| formula | symmetry | case | functional | result |
|---|---|---|---|---|
| Zn3MgS2Te2 | R3m, #160 | - | PET-OMAD-S (machine-learned potential) | B_0 53 GPa |
| HPbSeCl | C2/m, #12 | ε_biax = +1.5% in the (001) plane | DD-r²SCANH+SOC | calculated band gap E_g 2.75 eV |